Simulation summary

DFT (LDA) run on NiCuAl2 in No. 123, (110) face, slab thickness = 8.3 Å finished: work function = 4.76 eV